{"compound": "ZnAlAsS", "space_group": "R3m", "system": "ε_biax = +2% in the (10-10) plane", "method": "r²SCAN", "mean atomic volume [A^3/atom]": 21.8}
{"compound": "Ti6MoWGe4", "space_group": "C2/m", "method": "GGA-PBEsol", "mean atomic volume [A^3/atom]": 15.1}
{"compound": "YNiB2", "space_group": "Amm2", "system": "at 6 GPa", "method": "LDA", "mean atomic volume [A^3/atom]": 12.5}
{"compound": "LaBr2I", "space_group": "R-3m", "method": "PET-OMAD-S+D3(BJ) (machine-learned potential)", "mean atomic volume [A^3/atom]": 31.5}
{"compound": "TaNbWSi6", "space_group": "P2", "method": "GGA-PBEsol", "mean atomic volume [A^3/atom]": 14.0}
{"compound": "Hf2NbS3Te3", "space_group": "P3m1", "method": "r2SCAN+rVV10", "mean atomic volume [A^3/atom]": 25.1}
{"compound": "ZrTaTi2Si4", "space_group": "Pm", "method": "optPBE-vdW", "mean atomic volume [A^3/atom]": 15.9}
{"compound": "SrAl2Te2Se2", "space_group": "Pnc2", "method": "r²SCAN", "mean atomic volume [A^3/atom]": 30.6}